First-principles data

Task: estimate the r²SCAN result for KPa₂P₃ (space group P-3m1, no. 164).
Answer: bulk modulus 63 GPa

Task: estimate the r²SCAN result for FeRuIrGe (space group P4/nmm, no. 129).
Answer: bulk modulus 241 GPa